DFT results

RbYMnSe3 in Cmcm was studied in HSE06, where its computed lowest direct bandgap equals 3.02 eV.
Within HSE06, C8H10N4O2 in P-1 is found to have a computed lowest direct bandgap of 2.55 eV and a computed band gap in the presence of spin-orbit coupling of 2.53 eV.
RbCdSbF6 in P3 was studied in HSE06, where its computed lowest direct bandgap equals 5.54 eV, its computed band gap in the presence of spin-orbit coupling equals 5.34 eV and its computed Eg^dir (with SOC) equals 5.51 eV.
C11H13N3O9Zn in P-1 was studied in HSE06, where its computed lowest direct bandgap equals 4.74 eV and its computed band gap in the presence of spin-orbit coupling equals 4.63 eV.
Within HSE06, Li4TlSbO6 in C2 is found to have a computed lowest direct bandgap of 3.83 eV, a computed band gap in the presence of spin-orbit coupling of 3.64 eV and a computed Eg^dir (with SOC) of 3.81 eV.
Within HSE06, LiGaTeS in Cc is found to have a computed lowest direct bandgap of 3.04 eV, a computed band gap in the presence of spin-orbit coupling of 2.93 eV and a computed Eg^dir (with SOC) of 2.93 eV.
Sr4Bi6O19 in I23 was studied in HSE06, where its computed lowest direct bandgap equals 1.53 eV, its computed band gap in the presence of spin-orbit coupling equals 1.57 eV and its computed Eg^dir (with SOC) equals 1.57 eV.
Within HSE06, Sn4(C2O4)(PO4)2 in P2_1/c is found to have a computed lowest direct bandgap of 3.29 eV, a computed band gap in the presence of spin-orbit coupling of 3.29 eV and a computed Eg^dir (with SOC) of 3.29 eV.
Measurements on AgAlP2Se6 (monoclinic) find a band gap of 2.42 eV. Within HSE06, AgAlP2Se6 in C2 is found to have a computed lowest direct bandgap of 2.28 eV and a computed band gap in the presence of spin-orbit coupling of 1.98 eV.
Fr2LiPmI6 in Fm-3m was studied in r2SCAN+rVV10 (remark: 4f levels left out), where its computed lowest direct bandgap equals 3.34 eV, its computed band gap in the presence of spin-orbit coupling equals 3.10 eV and its computed Eg^dir (with SOC) equals 3.10 eV.
Within HSE06, ordered RaZr0.5Ti0.5O3 in Fm-3m is found to have a computed lowest direct bandgap of 3.84 eV, a computed band gap in the presence of spin-orbit coupling of 3.68 eV and a computed Eg^dir (with SOC) of 3.68 eV.
Ce6AmO12 in R-3 was studied in HSE06, where its computed lowest direct bandgap equals 0.17 eV.